Calculated properties

- zinc-blende ZnS (space group F-43m), Pt on Zn's site: DD-RSH-CAM (remark: a charge may not be stable) zero-phonon line for hole capture in charge state -1 2.40 eV, relaxation energy for hole capture in charge state -1 0.73 eV, average phonon energy ⟨ħω⟩ for hole trapping at a defect of charge -1 19 meV, Huang–Rhys factor (lower bound) for hole capture in the -1 charge state 37.3, classical hole capture barrier from the configuration coordinate diagram (initial charge -1) 0.97 eV, E<sub>em</sub> (radiative h⁺ capture, initial charge -1) 1.67 eV
- zircon-type hafnium(IV) silicate, rhenium substituting for hafnium: HSE06 zero-phonon line (ZPL) for electron capture at q = +1 4.13 eV, Franck–Condon shift for electron capture at charge +1 1.80 eV, mean energy of the phonons coupled to electron capture by a center of charge +1 69 meV, lower bound to the Huang-Rhys S factor for electron capture at a centre in charge state +1 26.2, classical barrier for electron capture by multiphonon emission at a center of charge +1 0.75 eV, luminescence peak if a centre of charge +1 captures an electron radiatively 2.32 eV